DFT results

Within PBEsol+DMFT, a magnesium-on-manganese substitution in full-Heusler MnCo2Ge (1 out of 8) is found to have a largest paramagnetic-state d-shell local moment at long times of 3.452 μB and a largest unscreened (instantaneous) d-shell local moment of 3.625 μB.